According to HSE06, Bi2SnTe4 (R-3m) (remark: without spin-orbit coupling) has a theoretical band-gap energy of 0.7 eV.
According to HSE06, Ba4Ge2Se3Te5 (P1, triclinic) has a theoretical band-gap energy of 1.4 eV.
According to HSE06 with spin-orbit coupling, KLiTe (P4/nmm, tetragonal) has a theoretical band-gap energy of 3.0 eV.
According to DD-r2SCANH, CaFe2O4-type Al2MgO4 has a theoretical band-gap energy of 9.2 eV.